Crystal; Symmetry; Theory; Shear modulus [GPa]; Young's modulus [GPa]
Ba2BiMgO6; Fm-3m; r2SCAN; 54; 140
AlCu3Ge4Li7; P-43m; r2SCAN+rVV10; 47; 113
CsIn2O3Rb; P2_13; r2SCAN; 23; 60
Cs2SrSiS4; P21/c; r2SCAN; 12; 31
Hf3GaN; Cmcm; PBEsol; 102; 255
TiVC2; Pmmn; PBEsol; 213; 516
IrMg2O6Tc; P2_1/c; r2SCAN; 78; 207
Cu2Te3V2; P6_3/mmc; r2SCAN; 30; 78
In3Na2ScTe6; P-3m1; r2SCAN+rVV10; 20; 52
Rb4PbTiO6; Amm2; r2SCAN+U; 18; 48
Pt2Sn2TaY; I-42d; r2SCAN; 65; 169
AgPt2Sn3Th2Tm; Imm2; r2SCAN+rVV10; 46; 120